Calculated properties

At the r²SCAN+rVV10 level, CsNbWO5F2 (Pmm2, no. 25) shows a net magnetic moment of 0.0 μB/atom. According to r²SCAN+rVV10, KCuHfTe2S (Cmcm, no. 63) has a net magnetic moment of 0.0 μB/atom. According to r2SCAN, HfOsIrAl (F-43m, no. 216) has a net magnetic moment of 0.0 μB/atom. At the r2SCAN level, ScCuSn (F-43m, no. 216) shows a net magnetic moment of 0.0 μB/atom. At the r²SCAN+rVV10 level, LiAl5As4Te2 (Pmc21, no. 26) shows a net magnetic moment of 0.0 μB/atom. According to r²SCAN+rVV10, Cu9Sn6Sb2 (P-3m1, no. 164) has a net magnetic moment of 0.0 μB/atom. At the r²SCAN+rVV10 level, SrSnF4 (P4/nmm) shows a net magnetic moment of 0.0 μB/atom. At the r2SCAN level, Ba3InO (Imma, no. 74) (remark: the magnetic order is undecided) shows a net magnetic moment of 0.1 μB/atom. According to r²SCAN+rVV10, TlInW2O8 (P-3m1, no. 164) has a net magnetic moment of 0.0 μB/atom. According to r2SCAN, Sr3ZrGe2O9 (P-3m1, no. 164) has a net magnetic moment of 0.0 μB/atom. At the vdW-DF-cx level, ScIn2Se4 (R-3m, no. 166) shows a net magnetic moment of 0.0 μB/atom. At the r²SCAN+rVV10 level, Lu2BiInS6 (C2/m, no. 12) shows a net magnetic moment of 0.0 μB/atom. At the r2SCAN level, Ca2PdAu (P4/mmm) shows a net magnetic moment of 0.0 μB/atom. According to r2SCAN, MnFeOsIr (P21/m, no. 11) has a net magnetic moment of 0.0 μB/atom. According to r2SCAN, Ni9Pt28 (R-3, no. 148) (remark: the magnetic order is undecided) has a net magnetic moment of 0.3 μB/atom. According to HSE06, K6MgSi8 (Pa-3) has a net magnetic moment of 0.0 μB/atom.